Calculated properties

At the DFT (r2SCAN) level, C on O's site next to Cl on O's site in monoclinic ZrO2 in P21/c (charge +3, on the O site with 3 Zr at 2.05 to 2.16 Å) shows a Bader charge on a single Zr atom at 4.4 Å from the defect centre of 2.62 e and a Bader charge on a single O atom at 6.2 Å from the defect centre of -1.33 e.
According to DFT (r2SCAN), Zr migration by the vacancy mechanism in RhSi in Pnma (on Rh's site, paired with a vacancy of Rh, axes b < a < c) has a Bader charge of Zr in the lowest-energy configuration of 1.64 e, a μ(Zr) in the lowest-energy state of 0 μB, a ΔV_rel (ground state) of 2.8 Å^3, a shortest Zr-Si distance in the lowest-energy state of 2.67 Å and a shortest Zr-Rh distance in the lowest-energy state of 2.72 Å.
According to DFT (r2SCAN), Zr_Ta in a-Ta50N32O18 (mean across local environments, one per site) (remark: a learned potential made the glass) has a Zr Bader charge of 1.65 e, an atoms-in-molecules (AIM) volume of Zr of 12.2 Å^3, a m_Zr of 0 μB and a distance between Zr and the closest atom of 2.13 Å.
At the DFT (r2SCAN) level, Zr_Ti in a-Ru50Ti50 (mean across local environments, one per site) (remark: a learned potential made the glass) shows a Zr Bader charge of 1.35 e, an atoms-in-molecules (AIM) volume of Zr of 13.2 Å^3, a m_Zr of 0 μB and a distance between Zr and the closest atom of 2.57 Å.
At the r2SCAN on r2SCAN+rVV10 geometries level, a Zr atom (in Cl3Zr; bonded to 3 Cl, and to 3 O of the surface) of reacted ZrCl4 (split into Cl3Zr (on O) and Cl (with no bond to the surface)) on fully OH-functionalized Si(111), one OH per top-layer atom (coverage 0.87 × 10¹⁴ cm⁻²) (remark: an idealized termination; other products may be lower; less sure, as electrons probably drifted into a level that the hole pulls down) shows a final-state Bader charge of Zr, including the core-hole charge of 2.41 e and a Bader electrons gained by the adsorbate upon core-hole creation (overestimates the charge transfer) of 0.42.
At the DFT (r2SCAN) level, Zr migration by the vacancy mechanism in Al3Sc in Pm-3m (starting from Zr on Al's site and a vacancy of Al, whose lowest pair has Zr moved to Sc's site) shows a net Bader charge of the Zr atom in the transition state of 0.48 e, a Zr magnetic moment at the saddle point of 0 μB, a V_rel (saddle point) of 15.3 Å^3, a closest Zr-Al contact in the saddle-point configuration of 2.84 Å and a closest Zr-Sc contact in the saddle-point configuration of 2.97 Å.
At the r2SCAN on r2SCAN+rVV10 geometries level, a Zr atom (bonded to 4 N, and to As of the surface) of intact adsorbed Zr(NMe2)4 on GaAs(110) (clean surface) (coverage 0.74 × 10¹⁴ cm⁻²) (remark: less sure, as electrons probably drifted into a level that the hole pulls down) shows a final-state Bader charge of Zr, including the core-hole charge of 2.13 e and a Bader electrons gained by the adsorbate upon core-hole creation (overestimates the charge transfer) of 0.41.
According to r2SCAN on r2SCAN+rVV10 geometries, a Zr atom (in C9H17N2Zr; bonded to 2 N and 5 C, and to F of the surface) of reacted ZrCp(NMe2)3 (split into C9H17FN2Zr (with F from the slab, with no bond to the surface) and C2H6N (on Si)) on α-cristobalite SiO2(101) with 4.9 F per nm² (coverage 0.61 per nm²) (remark: other products may be lower) has a net Bader charge of the zirconium atom in the ground state of 2.35 e, a final-state Bader charge of Zr, including the core-hole charge of 2.26 e and a Bader electrons gained by the adsorbate upon core-hole creation (overestimates the charge transfer) of 0.13.